We ran DFT-PBEsol on tetragonal CeIrAl₄Si₂ (cerium iridium aluminum silicide) in P4/mmm, #123 (remark: doubtful: the average over energy may be far from the value at the Fermi level itself, and can even change the other way) and found that its density of states within about 0.2 eV of the Fermi level is 0.988 states/eV per atom.
We ran SCAN on cubic CsPbCl3 in Pm-3m (-3% biaxial strain in the (001) plane) and found that its hole mass (harmonic mean over directions) is 0.171 m_e, its energy relative to the unstrained cell is 15.84 meV/atom and its mean in-plane stress, positive in tension is -2.322 GPa.
We ran LAK on hexagonal ordered BaZnGe₀.₅Sn₀.₅ in P6̄m2, #187 (uniaxial strain ε = +3% along [0001]) and found that its computed band gap is 0.0 eV.
When orthorhombic intermetallic Ru₄CoCu₃Al₈ in Amm2, #38 is calculated with PET-OMat-S (machine-learned potential), the volume is 13 Å³/atom.